Task: estimate the ωB97M-V/SMD//B3LYP-D4 result for the aqueous cleavage of the Si-Si bond of Si(BH3⁻)(SiH3)(OH)-SiH3 (a cluster model of silicon with boron) by HF (3 further explicit waters, etchant at 1 mol/L, direct path with no adduct) (remark: this method missed its lab check).
Answer: electronic energy change on forming the reactant complex from the isolated reactants -34.0 kJ mol⁻¹, electronic energy of the first transition state relative to the separated reactants (Si-F forms, Si-Si breaks and 2 H transfers) 35.6 kJ/mol, electronic energy change from the separated reactants to the intermediate in which the bond is broken and the central atom bears a new group 15.4 kJ mol⁻¹, electronic energy of the second transition state (2 hydrogen transfers) with respect to the isolated reactants 24.9 kJ mol⁻¹ and ΔE_elec of the product complex vs. separated reactants -145.1 kJ mol⁻¹

Task: estimate the ωB97M-V/SMD//B3LYP-D4 result for the aqueous oxidation of the Ge-Sn bond of GeF3-SnH3 (a cluster model of GeSn) by H2O2 (3 further explicit waters, etchant at 1 mol/L, multistep oxidation) (remark: this method missed its lab check).
Answer: electronic energy change on forming the reactant complex from the isolated reactants -27.1 kJ mol⁻¹, electronic energy of the first intermediate relative to the separated reactants (with the bond whole) -30.3 kJ/mol, electronic energy of the second transition state relative to the separated reactants (Ge-O forms and Sn-O breaks) -20.3 kJ/mol, E_elec rel. to isolated reactants (2nd intermediate, adduct) -28.6 kJ mol⁻¹, electronic energy of the third transition state relative to the separated reactants (Sn-O forms, Ge-Sn breaks and Ge-O breaks) 8.9 kJ/mol and electronic energy of the third intermediate relative to the separated reactants (with the bond broken and nothing in its place) -37.1 kJ/mol

Task: estimate the ωB97M-V/SMD//B3LYP-D4 result for the aqueous cleavage of the Si-O bond of Si(OH)2-O in the ring Si(OH)2O(SiH2O)3 (a cluster model of SiO2) by HF2⁻ (3 further explicit waters, etchant at 1 mol/L, associative path) (remark: this method missed its lab check).
Answer: electronic energy change on forming the reactant complex from the isolated reactants -52.8 kJ mol⁻¹, electronic energy of the first transition state (Si-F bond formation) relative to the separated reactants -36.2 kJ mol⁻¹, ΔE_elec of the intermediate (adduct) vs. separated reactants -52.2 kJ mol⁻¹, electronic energy of the second transition state (Si–O bond breaking with hydrogen transfer) with respect to the isolated reactants -35.2 kJ mol⁻¹ and ΔE_elec of the product complex vs. separated reactants -64.3 kJ mol⁻¹

Q: What does ωB97M-V/SMD//B3LYP-D4 give for the aqueous cleavage of the Sn-O bond of Sn(CH3)(OH)2-OSn(OH)2CH3 (a cluster model of a tin-oxo resist) by NH3 (3 further explicit waters, etchant at 1 mol/L, a path on which the metal first binds the new group) (remark: this method missed its lab check; includes the metal's uptake of water; the metal may hold too few waters; forms with a further bridge, which can be much lower, were left out)?
A: The electronic energy change on forming the reactant complex from the isolated reactants is -75.4 kJ mol⁻¹, the electronic energy of the first transition state (Sn-N bond formation) relative to the separated reactants is -52.9 kJ mol⁻¹, the electronic energy ΔE of intermediate 1 (bond unbroken, new ligand other than H₂O on the metal centre) with respect to the free reactants is -92.3 kJ mol⁻¹, the electronic energy of the second transition state (2 hydrogen transfers) with respect to the isolated reactants is -52.1 kJ mol⁻¹, the relative electronic energy of intermediate 2 with the bond uncleaved and a new ligand other than water at the metal center (separated reactants = 0) is -99.5 kJ mol⁻¹ and the E_elec(TS3, Sn–O cleavage) − ΣE_elec(isolated reactants) is -76.3 kJ mol⁻¹.

Q: What does ωB97M-V/SMD//B3LYP-D4 give for the cleavage of the Ge-O bond in the Ge model cluster GeH2(GeH3)-OH by aqueous HF (3 further explicit waters, etchant at 1 mol/L, associative path) (remark: this method missed its lab check)?
A: The electronic energy change on forming the reactant complex from the isolated reactants is -32.9 kJ mol⁻¹, the ΔE_elec of TS1 (Ge–F formation, 4 H transfers) vs. separated reactants is 11.5 kJ mol⁻¹, the ΔE_elec of the intermediate (adduct) vs. separated reactants is -48.3 kJ mol⁻¹ and the ΔE_elec of the product complex vs. separated reactants is -48.4 kJ mol⁻¹.

Task: estimate the ωB97M-V/SMD//B3LYP-D4 result for the aqueous Si(OH)3-OSiH3 + F⁻ reaction (Si–O cleavage, SiO2 cluster model) (2 further explicit waters, etchant at 1 mol/L, associative path) (remark: this method missed its lab check).
Answer: electronic energy change on forming the reactant complex from the isolated reactants -70.1 kJ mol⁻¹, electronic energy of the first transition state (Si-F bond formation) relative to the separated reactants -47.9 kJ mol⁻¹, ΔE_elec of the intermediate (adduct) vs. separated reactants -67.3 kJ mol⁻¹, ΔE(TS2, Si–O cleavage) relative to separated reactants -25.6 kJ mol⁻¹ and ΔE_elec of the product complex vs. separated reactants -49.4 kJ mol⁻¹

Q: What does ωB97M-V/SMD//B3LYP-D4 give for the solution-phase oxidation by HO2⁻ of the Si–Ge linkage in SiH(OH)2–GeH3 (a cluster mimicking SiGe, with water as solvent) (3 further explicit waters, etchant at 1 mol/L, multistep oxidation) (remark: this method missed its lab check)?
A: The electronic energy change on forming the reactant complex from the isolated reactants is -76.4 kJ mol⁻¹, the electronic energy of the first transition state (Si-O bond formation) relative to the separated reactants is -53.2 kJ mol⁻¹, the ΔE_elec of the intermediate (adduct) vs. separated reactants is -71.3 kJ mol⁻¹, the electronic energy of the second transition state relative to the separated reactants (Ge-O forms, Si-Ge breaks, O-O breaks and H transfer) is -49.1 kJ/mol and the ΔE_elec of the product complex vs. separated reactants is -542.6 kJ mol⁻¹.

Q: What does ωB97M-V/SMD//B3LYP-D4 give for the aqueous GeCl(OH)2-OGeH3 + F⁻ reaction (Ge–O cleavage, GeO2 cluster model) (3 further explicit waters, etchant at 1 mol/L, associative path) (remark: this method missed its lab check)?
A: The electronic energy change on forming the reactant complex from the isolated reactants is -62.9 kJ mol⁻¹, the electronic energy of the first transition state (Ge-F bond formation) relative to the separated reactants is -51.9 kJ mol⁻¹, the relative electronic energy of the first intermediate (adduct, separated reactants = 0) is -89.1 kJ mol⁻¹, the electronic energy of TS2 (Ge–O bond formation) relative to separated reactants is -55.2 kJ mol⁻¹, the E_elec rel. to isolated reactants (2nd intermediate, adduct) is -62.5 kJ mol⁻¹ and the ΔE_elec of the third TS (2 H transfers) relative to the isolated reactants is -28.5 kJ mol⁻¹.

Q: What does ωB97M-V/SMD//B3LYP-D4 give for the aqueous cleavage of the Ge-Si bond of Ge(SiH3)(OH)2-SiH3 (a cluster model of SiGe) by water (helped by NH3) (3 further explicit waters, etchant at 1 mol/L, associative path) (remark: this method missed its lab check)?
A: The electronic energy change on forming the reactant complex from the isolated reactants is -50.2 kJ mol⁻¹, the ΔEel(separated reactants → TS1, Ge–O formation + H transfer) is -17.6 kJ mol⁻¹, the relative electronic energy of the first intermediate (adduct, separated reactants = 0) is -18.3 kJ mol⁻¹, the INT2 electronic energy relative to infinitely separated reactants (bond broken, new substituent on the central atom) is 41.4 kJ mol⁻¹, the electronic energy of TS3 (H transfer) relative to the separated reactants is 55.8 kJ mol⁻¹ and the ΔE_elec of the product complex vs. separated reactants is -61.9 kJ mol⁻¹.

Task: estimate the ωB97M-V/SMD//B3LYP-D4 result for the aqueous cleavage of the Ta-N bond of TaO(OH)2-NHTaO(OH)2 (a cluster model of the oxidised surface of a nitride of Ta) by HF2⁻ (3 further explicit waters, etchant at 1 mol/L, a path on which the metal first binds the new group) (remark: this method missed its lab check; includes the metal's uptake of water; the metal may hold too few waters; forms with a further bridge, which can be much lower, were left out).
Answer: electronic energy change on forming the reactant complex from the isolated reactants -195.4 kJ mol⁻¹, ΔEel(separated reactants → TS1, Ta–F formation + H transfer) -162.1 kJ mol⁻¹, INT electronic energy vs. separated reactants (non-water ligand added to metal, target bond unbroken) -254.8 kJ mol⁻¹, electronic energy of the second transition state (Ta–N bond breaking with hydrogen transfer) with respect to the isolated reactants -175.5 kJ mol⁻¹ and ΔE_elec of the product complex vs. separated reactants -296.9 kJ mol⁻¹

Q: What does ωB97M-V/SMD//B3LYP-D4 give for the aqueous-phase oxidation of SiH(SiH3)2-SiH3 (a model cluster for silicon) by ClO⁻ at the Si-Si bond (3 further explicit waters, etchant at 1 mol/L, one-step oxidation) (remark: this method missed its lab check)?
A: The electronic energy change on forming the reactant complex from the isolated reactants is -33.0 kJ mol⁻¹, the electronic energy of the transition state relative to the separated reactants (2 Si-O bonds form, Si-Si breaks and O-Cl breaks) is -5.9 kJ/mol and the ΔE_elec of the product complex vs. separated reactants is -515.8 kJ mol⁻¹.

Q: What does ωB97M-V/SMD//B3LYP-D4 give for the aqueous cleavage of the Si-O bond of Si(OSi(OH)3)(OH)2-OSi(OH)3 (a cluster model of SiO2) by HF with H3O⁺ (3 further explicit waters, etchant at 1 mol/L, its parts already together, associative path) (remark: this method missed its lab check)?
A: The electronic energy change on forming the reactant complex from the isolated reactants is -63.9 kJ mol⁻¹, the ΔEel(separated reactants → TS1, Si–F formation + H transfer) is -29.2 kJ mol⁻¹, the relative electronic energy of the first intermediate (adduct, separated reactants = 0) is -66.1 kJ mol⁻¹, the electronic energy of the second transition state (hydrogen transfer) with respect to the isolated reactants is -35.9 kJ mol⁻¹, the E_elec rel. to isolated reactants (2nd intermediate, adduct) is -35.5 kJ mol⁻¹ and the electronic energy of TS3 (H transfer) relative to the separated reactants is -41.1 kJ mol⁻¹.

Task: estimate the ωB97M-V/SMD//B3LYP-D4 result for the Si etch reaction in which OH⁻(aq) accompanied by N(CH3)4⁺(aq) cleaves the Si-Si bond of the model cluster Si(SiH3)2(OH)-SiH3 (3 further explicit waters, etchant at 1 mol/L, its parts already together, associative path) (remark: this method missed its lab check).
Answer: electronic energy change on forming the reactant complex from the isolated reactants -90.7 kJ mol⁻¹, electronic energy of the first transition state (Si-O bond formation) relative to the separated reactants -45.8 kJ mol⁻¹, relative electronic energy of the first intermediate (adduct, separated reactants = 0) -71.9 kJ mol⁻¹, second-transition-state electronic energy ΔE measured from the isolated reactants (Si–Si bond scission) -51.3 kJ mol⁻¹, INT2 electronic energy relative to infinitely separated reactants (bond broken, new substituent on the central atom) -68.2 kJ mol⁻¹ and electronic energy of TS3 (H transfer) relative to the separated reactants -59.8 kJ mol⁻¹

Q: What does ωB97M-V/SMD//B3LYP-D4 give for the aqueous cleavage of the Ti-N bond of Ti(OOH)(OH)2-NHTi(OH)3 (a cluster model of titanium nitride in peroxide) by water (3 further explicit waters, in pure water, hydrolysis) (remark: this method missed its lab check; includes the metal's uptake of water; the metal may hold too few waters; forms with a further bridge, which can be much lower, were left out)?
A: The electronic energy change on forming the reactant complex from the isolated reactants is -81.3 kJ mol⁻¹, the electronic energy of the transition state relative to the separated reactants (Ti-O forms, Ti-N breaks and H transfer) is -52.2 kJ/mol and the ΔE_elec of the product complex vs. separated reactants is -137.7 kJ mol⁻¹.

Task: estimate the ωB97M-V/SMD//B3LYP-D4 result for NH3-induced Ge-H cleavage in GeH(GeH3)2-H (Ge cluster model, aqueous) (3 further explicit waters, etchant at 1 mol/L, direct path with no adduct) (remark: this method missed its lab check).
Answer: electronic energy change on forming the reactant complex from the isolated reactants -26.4 kJ mol⁻¹, electronic energy change from the separated reactants to the intermediate in which the bond is broken and the central atom bears a new group 111.5 kJ mol⁻¹, electronic energy of the second transition state (2 hydrogen transfers) with respect to the isolated reactants 126.0 kJ mol⁻¹ and ΔE_elec of the product complex vs. separated reactants 16.0 kJ mol⁻¹

Q: What does ωB97M-V/SMD//B3LYP-D4 give for the aqueous cleavage of the Si-Si bond of Si(SiH3)F2-SiH3 (a cluster model of silicon) by water (3 further explicit waters, in pure water, associative path) (remark: this method missed its lab check)?
A: The electronic energy change on forming the reactant complex from the isolated reactants is -31.0 kJ mol⁻¹, the ΔE_elec of TS1 (Si–O formation, 2 H transfers) vs. separated reactants is 3.4 kJ mol⁻¹, the relative electronic energy of the first intermediate (adduct, separated reactants = 0) is -25.4 kJ mol⁻¹, the second-transition-state electronic energy ΔE measured from the isolated reactants (Si–Si bond scission) is 33.1 kJ mol⁻¹, the INT2 electronic energy relative to infinitely separated reactants (bond broken, new substituent on the central atom) is 29.1 kJ mol⁻¹ and the ΔE_elec of the third TS (3 H transfers) relative to the isolated reactants is 35.2 kJ mol⁻¹.

Task: estimate the ωB97M-V/SMD//B3LYP-D4 result for the aqueous cleavage of the Si-O bond of Si(OH)3-OSiH3 (a cluster model of SiO2) by acetic acid (3 further explicit waters, etchant at 1 mol/L, associative path) (remark: this method missed its lab check).
Answer: electronic energy change on forming the reactant complex from the isolated reactants -46.8 kJ mol⁻¹, electronic energy of the first transition state (Si-O bond formation) relative to the separated reactants 4.1 kJ mol⁻¹, ΔE_elec of the intermediate (adduct) vs. separated reactants -3.3 kJ mol⁻¹, electronic energy of the second transition state (Si–O bond breaking with hydrogen transfer) with respect to the isolated reactants 17.7 kJ mol⁻¹ and ΔE_elec of the product complex vs. separated reactants -11.2 kJ mol⁻¹

Task: estimate the ωB97M-V/SMD//B3LYP-D4 result for the aqueous cleavage of the Ge-Si bond of Ge(OSiH3)2(SiH3)-SiH3 (a cluster model of SiGe under its native oxide) by F⁻ (3 further explicit waters, etchant at 1 mol/L, associative path) (remark: this method missed its lab check).
Answer: electronic energy change on forming the reactant complex from the isolated reactants -56.7 kJ mol⁻¹, relative electronic energy of the first intermediate (adduct, separated reactants = 0) -57.4 kJ mol⁻¹, electronic energy of the second transition state relative to the separated reactants (Ge-O forms and Ge-Si breaks) 65.3 kJ/mol, INT2 electronic energy relative to infinitely separated reactants (bond broken, new substituent on the central atom) 56.3 kJ mol⁻¹, electronic energy of TS3 (H transfer) relative to the separated reactants 62.0 kJ mol⁻¹ and ΔE_elec of the product complex vs. separated reactants -83.4 kJ mol⁻¹

Q: What does ωB97M-V/SMD//B3LYP-D4 give for the aqueous cleavage of the Si-O bond of SiH3-OH by H3PO4 (3 further explicit waters, etchant at 1 mol/L, associative path) (remark: this method missed its lab check)?
A: The electronic energy change on forming the reactant complex from the isolated reactants is -33.0 kJ mol⁻¹, the ΔE_elec of TS1 (Si–O formation, 2 H transfers) vs. separated reactants is 4.5 kJ mol⁻¹, the ΔE_elec of the intermediate (adduct) vs. separated reactants is -31.8 kJ mol⁻¹ and the ΔE_elec of the product complex vs. separated reactants is -41.5 kJ mol⁻¹.

Task: estimate the ωB97M-V/SMD//B3LYP-D4 result for the aqueous cleavage of the Si-O bond of Si(CH3)3-OSi(OH)3 (a cluster model of a silylated oxide or low-k film) by NH2OH (by its O) (3 further explicit waters, etchant at 1 mol/L, direct path with no adduct) (remark: this method missed its lab check).
Answer: electronic energy change on forming the reactant complex from the isolated reactants -51.9 kJ mol⁻¹, electronic energy of the transition state relative to the separated reactants (Si-O forms and Si-O breaks) 59.5 kJ/mol and ΔE_elec of the product complex vs. separated reactants -28.0 kJ mol⁻¹

Task: estimate the ωB97M-V/SMD//B3LYP-D4 result for the H3PO4 pathway for Si–O cleavage of the SiO_xN_y model cluster Si(OSiH3)2(NH2)-OSiH3 in water (3 further explicit waters, etchant at 1 mol/L, associative path) (remark: this method missed its lab check).
Answer: electronic energy change on forming the reactant complex from the isolated reactants -58.5 kJ mol⁻¹, ΔEel(separated reactants → TS1, Si–O formation + H transfer) -43.9 kJ mol⁻¹, relative electronic energy of the first intermediate (adduct, separated reactants = 0) -103.1 kJ mol⁻¹, electronic energy of TS2 (Si–O bond formation) relative to separated reactants -61.5 kJ mol⁻¹, E_elec rel. to isolated reactants (2nd intermediate, adduct) -87.6 kJ mol⁻¹ and ΔE_elec of the third TS (3 H transfers) relative to the isolated reactants -53.1 kJ mol⁻¹

Q: What does ωB97M-V/SMD//B3LYP-D4 give for the aqueous cleavage of the Si-H bond of Si(OSiH3)3-H (a cluster model of silicon's native oxide) by F⁻ with NH4⁺ (3 further explicit waters, etchant at 1 mol/L, its parts already together, associative path) (remark: this method missed its lab check)?
A: The electronic energy change on forming the reactant complex from the isolated reactants is -43.1 kJ mol⁻¹, the electronic energy of the first transition state (Si-F bond formation) relative to the separated reactants is -34.5 kJ mol⁻¹, the ΔE_elec of the intermediate (adduct) vs. separated reactants is -46.9 kJ mol⁻¹, the electronic energy of the second transition state relative to the separated reactants (Si-H breaks and 2 H transfers) is 19.9 kJ/mol and the ΔE_elec of the product complex vs. separated reactants is -112.9 kJ mol⁻¹.

Q: What does ωB97M-V/SMD//B3LYP-D4 give for Si-N bond breaking by OH⁻(aq) in SiBN modeled as a Si(OH)3-NHBH2 cluster (3 further explicit waters, etchant at 1 mol/L, associative path) (remark: this method missed its lab check)?
A: The electronic energy change on forming the reactant complex from the isolated reactants is -88.1 kJ mol⁻¹, the electronic energy of the first transition state (Si-O bond formation) relative to the separated reactants is -35.9 kJ mol⁻¹, the ΔE_elec of the intermediate (adduct) vs. separated reactants is -72.8 kJ mol⁻¹, the electronic energy of the second transition state (Si–N bond breaking with hydrogen transfer) with respect to the isolated reactants is -22.4 kJ mol⁻¹ and the ΔE_elec of the product complex vs. separated reactants is -122.8 kJ mol⁻¹.

Q: What does ωB97M-V/SMD//B3LYP-D4 give for Si-Cl hydrolysis of SiH(SiH3)2-Cl by H2O (halogen-etched Si cluster model, aqueous) (3 further explicit waters, in pure water, associative path) (remark: this method missed its lab check)?
A: The electronic energy change on forming the reactant complex from the isolated reactants is -27.1 kJ mol⁻¹, the ΔE_elec of the intermediate (adduct) vs. separated reactants is -33.0 kJ mol⁻¹, the electronic energy of the second transition state (Si–Cl bond breaking with hydrogen transfer) with respect to the isolated reactants is -22.5 kJ mol⁻¹ and the ΔE_elec of the product complex vs. separated reactants is -40.1 kJ mol⁻¹.